r2SCAN meta-GGA gives VFeRhPt (space group Pmmm) a bulk modulus B0 of 217 GPa.
r2SCAN meta-GGA predicts that Ba3ScGa2O8 (space group C2/m) has a Ba 5p PDOS per atom integrated over occupied states of 5.9, a barium 5p band centre (filled states only, valence band top at zero) of -10.54 eV, a Sc 3d PDOS per atom integrated over occupied states of 1.2, a scandium 3d band centre (filled states only, valence band top at zero) of -2.17 eV, a Ga 4s PDOS per atom integrated over occupied states of 0.5 and a gallium 4s band centre (filled states only, valence band top at zero) of -4.94 eV.
r2SCAN meta-GGA gives Pt₁₃Cu₃ (space group Amm2) a cell volume per atom of 15 Å³/atom.
r2SCAN meta-GGA gives Cu₂Au₄Al₃ (space group C2/c) an unscreened plasma frequency of 5.82 eV, a √⟨v_F²⟩ of 8.85 ×10⁵ m/s, a ρ0λ product of 13.4 ×10⁻¹⁶ Ω m², a minimum plasma energy ħω_p of 5.18 eV, a maximum plasma frequency of 6.67 eV and a resistivity × MFP along the best axis of 10.4 ×10⁻¹⁶ Ω m².
r²SCAN+U+rVV10 gives manganese(IV) fluoride (space group P2₁/c) a modulus of elasticity in shear of 21.1 GPa, a modulus of elasticity of 50.7 GPa, a Poisson's ratio of 0.20, a density ρ of 3.72 g/cm3, a bulk modulus −V(∂P/∂V) of 25.4 GPa and an AU of 1.1.
r2SCAN meta-GGA gives MgCo₂B₂ (space group Fddd) a volume-specific absorption cross-section σ_abs/V of a small sphere in H₂O (400–700 nm) of 16 μm²/μm³ and a volume-specific absorption cross-section σ_abs/V of a small sphere in H₂O (700–1350 nm) of 5.0 μm²/μm³.
r2SCAN meta-GGA predicts that K₂(H₆TeO₆)(NO₃)₂·2H₂O (space group P2₁/c) has a Te 5s PDOS per atom integrated over occupied states of 0.8, a tellurium 5s band centre (filled states only, valence band top at zero) of -10.97 eV, a Te 5p PDOS per atom integrated over occupied states of 1.4, a tellurium 5p band centre (filled states only, valence band top at zero) of -6.54 eV, an O 2p PDOS per atom integrated over occupied states of 4.8 and an oxygen 2p band centre (filled states only, valence band top at zero) of -3.20 eV.
r2SCAN meta-GGA gives Sr₄MgIn₂ (space group R3̄m) a volume-specific absorption cross-section σ_abs/V of a small sphere in H₂O (400–700 nm) of 27 μm²/μm³ and a volume-specific absorption cross-section σ_abs/V of a small sphere in H₂O (700–1350 nm) of 8.0 μm²/μm³.
r²SCAN+rVV10 shifted to the HSE06 gap gives Cs₂Cu₂HfTe₄ (space group C222) a refractive index for 589 nm light polarised parallel to the a-axis of 2.81, a nb(589 nm) of 2.65 and a refractive index at 589 nm for light polarized along c of 2.80.
r²SCAN+U predicts that flinkite (Mn₃(AsO₄)(OH)₄) has an E_form of -1.6 eV/atom.
r²SCAN+U gives CaMo₂O₂(PO₄)₂ (space group C2/c) an electron effective mass mn* (density of states) of 5.3 m₀, a 300 K effective density of conduction-band states NC of 3e+20 per cm³, an energy offset of the next same-spin conduction band of 0.08 eV, a hole effective mass of 0.71 m₀, a hole density-of-states effective mass of 3.9 m₀ and a VB effective density of states at 300 K of 1.9e+20 per cm³.
r²SCAN+U predicts that NaMg2TiF8 (space group Cmmm) has an E_form of -3.6 eV/atom.
r2SCAN meta-GGA predicts that Co₂NiGa₄ (space group I4/mmm) has an unscreened plasma frequency of 4.20 eV, a √⟨v_F²⟩ of 4.50 ×10⁵ m/s, a ρ0λ product of 13.7 ×10⁻¹⁶ Ω m², a minimum plasma energy ħω_p of 4.14 eV, a maximum plasma frequency of 4.23 eV and a resistivity × MFP along the best axis of 13.1 ×10⁻¹⁶ Ω m².
r2SCAN meta-GGA predicts that YSc2MgAu4 (space group R-3m) has a mean Bader atomic volume of yttrium of 15.1 Å3, a mean Bader atomic volume of scandium of 11.2 Å3, a mean Bader atomic volume of magnesium of 5.9 Å3 and a mean Bader atomic volume of gold of 29.1 Å3.
r2SCAN meta-GGA gives Li4Ra3P4 (space group Immm) an electron effective mass along the b axis of 0.25 m₀, an electron effective mass along [100] of 0.53 m₀ and an electron mass parallel to the c-axis of 36 m₀.
r²SCAN+rVV10 shifted to the HSE06 gap predicts that Na₃Bi₂CrSe₆ (space group C2/m) has a calculated absorption onset relative to the band gap of 0.24 eV, a photon energy hν at the 10 per micron onset of direct absorption of 2.67 eV, a 589 nm absorption coefficient due to k-conserving transitions of 2.4 per μm and a limiting efficiency of a 0.5-micrometre-thick solar cell based on the direct absorption spectrum of 23.5 %.
r²SCAN+rVV10 predicts that C₁₂H₁₀Br₂N₂Zn (space group P1̄) has an electron effective mass mn* (density of states) of 3.0 m₀, a 300 K effective density of conduction-band states NC of 1.3e+20 per cm³, an energy offset of the second conduction band from the first of 0.00 eV, a hole effective mass of 8.1 m₀, a hole density-of-states effective mass of 6.9 m₀ and a VB effective density of states at 300 K of 4.5e+20 per cm³.
r²SCAN+rVV10 gives ZrSe2Cl12 (space group Fdd2) a bulk modulus B0 of 13 GPa.
r2SCAN meta-GGA gives Rh₂AgZn₉ (space group P4/mmm) a Rh 4d PDOS per atom integrated over occupied states of 8.9, a barycentre of the filled part of the Rh 4d band referenced to the Fermi energy of -2.57 eV, an Ag 4d PDOS per atom integrated over occupied states of 9.9, a barycentre of the filled part of the Ag 4d band referenced to the Fermi energy of -5.72 eV, a Zn 3d PDOS per atom integrated over occupied states of 10 and a barycentre of the filled part of the Zn 3d band referenced to the Fermi energy of -7.83 eV.
r2SCAN meta-GGA gives La₂Pt₃SnGe₄ (space group P4̄m2) a Ge 4p PDOS per atom integrated over occupied states of 2.7 and a barycentre of the filled part of the Ge 4p band referenced to the Fermi energy of -3.82 eV.
r²SCAN+rVV10 predicts that Sr₂CaP₄ (space group Fdd2) has an electron effective mass mn* (density of states) of 0.80 m₀, a 300 K effective density of conduction-band states NC of 1.8e+19 per cm³, an energy offset of the second conduction band from the first of 0.00 eV, a hole effective mass of 1.7 m₀, a hole density-of-states effective mass of 3.7 m₀ and a VB effective density of states at 300 K of 1.8e+20 per cm³.
r2SCAN meta-GGA gives spinel trihafnium tetranitride an electron effective mass mn* (density of states) of 0.58 m₀, a 300 K effective density of conduction-band states NC of 1.1e+19 per cm³, an energy offset of the second conduction band from the first of 0.00 eV, a hole effective mass of 0.72 m₀, a hole density-of-states effective mass of 2.9 m₀ and a VB effective density of states at 300 K of 1.3e+20 per cm³.
r²SCAN+rVV10 gives C₈H₈BrNOTe (space group C2/c) a distance between the nearest carbon and hydrogen atoms of 1.08 angstrom, a distance between the nearest oxygen and nitrogen atoms of 1.29 angstrom, a distance between the nearest carbon and nitrogen atoms of 1.34 angstrom, a closest C–C contact distance of 1.37 angstrom, a distance between the nearest carbon and tellurium atoms of 2.06 angstrom and a distance between the nearest tellurium and bromine atoms of 2.68 angstrom.
r2SCAN meta-GGA predicts that calcium ferrite-type CaAl₂O₄ (space group Pnma) has a valence-band separation Ev1 − Ev2 of 0.00 eV.
r2SCAN meta-GGA predicts that Sr₂GaSn₆ (space group Amm2) has a DOS at EF with SOC of 0.29 per eV per atom.
r2SCAN meta-GGA gives V₅GaSi₂ (space group I4/mcm) a ρλ along the worst axis of 25.7 ×10⁻¹⁶ Ω m².
r²SCAN+U gives NaPb₂PuCl₈ (space group P2/m) an E_form of -1.8 eV/atom.
r2SCAN meta-GGA predicts that ordered Ba₀.₃₇₅Sr₀.₁₂₅Ca₀.₅ (space group I4/mmm) has a mean Bader charge on barium atoms of 0.59 e, a mean Bader charge on strontium atoms of 0.75 e and a mean Bader charge on calcium atoms of -0.63 e.
r2SCAN meta-GGA gives Sc6Ge2SbS3 (space group C2/m) an E_form of -1.5 eV/atom.
r2SCAN meta-GGA predicts that Mg5Ag4Au (space group P4/mmm) has a mean Bader atomic volume of magnesium of 6.2 Å3, a mean Bader atomic volume of silver of 29.4 Å3 and a mean Bader atomic volume of gold of 30.6 Å3.
r²SCAN shifted to the HSE06 gap gives Zn3BeS4 (space group R3m) a photon energy hν at the 1 per micron onset of direct absorption of 3.88 eV, a calculated absorption onset relative to the band gap of 0.05 eV, a photon energy hν at the 10 per micron onset of direct absorption of 4.99 eV, a 589 nm absorption coefficient due to k-conserving transitions of 0.00 per μm and a limiting efficiency of a 0.5-micrometre-thick solar cell based on the direct absorption spectrum of 0.1 %.
r2SCAN meta-GGA predicts that Ta₃Zn₃C (space group Fd3̄m) has an interband imaginary permittivity ε″ at 0.5 eV of 70, an interband imaginary permittivity ε″ at 0.75 eV of 42, an interband imaginary permittivity ε″ at 1 eV of 43, an interband imaginary permittivity ε″ at 1.25 eV of 30, an interband imaginary permittivity ε″ at 1.5 eV of 23 and an interband imaginary permittivity ε″ at 2 eV of 20.